DFT results

YInAlN3 [P21] (+2.4% shear strain between [100] and [010]) was studied in PBE (remark: doubtful), where its hole mass (harmonic mean over directions) equals 1.892 m_e.
cotunnite-type calcium hydride (biaxially strained by -0.8% in the (010) plane) was studied in PBE (remark: doubtful), where its hole mass (harmonic mean over directions) equals 1.893 m_e.
Within r2SCAN, Cd5ZnSSe5 [Cm] (+1.2% uniaxial strain along [010]) is found to have a hole mass (harmonic mean over directions) of 0.291 m_e, an energy relative to the unstrained cell of 0.502 meV/atom and a uniaxial stress, positive in tension of 0.564 GPa.
monoclinic lanthanum yttrium oxide [C2/m, #12] (biaxially strained by -1% in the (001) plane) was studied in PW91, where its hole mass (harmonic mean over directions) equals 1.918 m_e.
orthorhombic hafnium silicate [Cmmm, #65] was studied in WC, where its hole mass (harmonic mean over directions) equals 1.672 m_e.
rhombohedral potassium niobate was studied in PBE (remark: doubtful), where its hole mass (harmonic mean over directions) equals 1.748 m_e.
Within PBEsol, orthorhombic ordered AlP0.25As0.75 [Pmm2, #25] (-2.4% equibiaxial strain in (001), other strain components zero) (remark: doubtful) is found to have a hole mass (harmonic mean over directions) of 0.274 m_e.
orthorhombic Na3LiZn2S4 [Imm2, #44] (+0.8% uniaxial strain parallel to [100]) was studied in PBEsol (remark: doubtful), where its hole mass (harmonic mean over directions) equals 1.150 m_e.
Within PBEsol, trigonal lanthanum scandate [P3m1, #156] (at 4 GPa) (remark: doubtful) is found to have a hole mass (harmonic mean over directions) of 2.101 m_e.
Within WC, a freestanding sheet of GeSc2Te4 is found to have a hole mass (harmonic mean over directions) of 0.256 m_e.
monoclinic Ba2PbGeF12 [C2/m, #12] was studied in PBEsol, where its hole mass (harmonic mean over directions) equals 3.284 m_e.
Within LDA, trigonal ordered GaP0.5As0.5 [P3m1, #156] (in the unit cell of Al2PAs) is found to have a hole mass (harmonic mean over directions) of 0.158 m_e.